Computed values

HISS gives C on Si's site near the interface of SiO2 on 4H-SiC(11-20) (0.9 Å into the 4H-SiC from interface 1) (remark: one site in one model; shallow levels aren't counted) a stable charge with the Fermi level at the VBM of 4H-SiC of 1 e and a stable charge with the Fermi level at the CBM of 4H-SiC of -1 e.
HSE06 hybrid DFT predicts that an added P atom (bonded to 3 O at 1.59 to 1.64 Å; 4.3 Å into the amorphous SiO2 from the interface) at a Si dangling bond (backed by three O) with P in place of the Si (charge 0; 4.3 Å into the amorphous SiO2 from the interface) in a stack of SiO2 on the (110) surface of Si0.75Ge0.25 constrained in plane to the silicon lattice (remark: one small model of the interface) has an intrinsic-atomic-orbital (IAO) charge of P (ground state) of 1.32 e.
r2SCAN + T-matrix and Boltzmann transport gives Na on B's site in cubic BAs (F-43m) (charge -2, Na relaxed off the site, like an interstitial beside a vacancy, no free-carrier scattering, 1e20 defects/cm³) (remark: this method missed its lab check on dopants that give free carriers) a reduction of the lattice thermal conductivity at 300 K of 93 % and an added thermal resistivity at 300 K of 9.7 m K/kW.
G0W0@ωB97X-D3(BJ)//ωB97X-D3(BJ) gives gaseous LaCl2(OiPr) (name: dichloro(isopropoxo)lanthanum) (remark: not checked against measurements) a binding energy of occupied level 7 (counted from the highest, with levels of like energy grouped) of 13.0 eV, a binding energy of occupied level 8 (counted from the highest, with levels of like energy grouped) of 13.4 eV, a binding energy of occupied level 9 (counted from the highest, with levels of like energy grouped) of 14.0 eV, a binding energy of occupied level 10 (counted from the highest, with levels of like energy grouped) of 14.9 eV, a binding energy of occupied level 11 (counted from the highest, with levels of like energy grouped) of 15.4 eV and a binding energy of occupied level 12 (counted from the highest, with levels of like energy grouped) of 16.2 eV.